In experiments on ZrSiO4 (I41/amd), the electronic permittivity is 3.84 (zircon, at optical frequencies, approximate). When zircon-type ZrSiO$_4$ is calculated with r2SCAN, the electronic contribution to the dielectric constant is 3.86.

When Sr2YbNbO6 (space group P21/c) is calculated with B3LYP, the electronic contribution to the dielectric constant is 4.05.

As measured, ZnSiAs2 (I-42d) has an electronic permittivity of 10.475 (along c). We ran r2SCAN on chalcopyrite ZnSiAs2 (space group I-42d) (on the r2SCAN+rVV10 structure) and found that its electronic contribution to the dielectric constant is 11.0.

In experiments on Y3Al5O12 (Ia-3d), the electronic permittivity is 3.5 (garnet). When yttrium aluminum garnet (Y$_3$Al$_5$O$_{12}$) is calculated with r2SCAN, the electronic contribution to the dielectric constant is 3.39.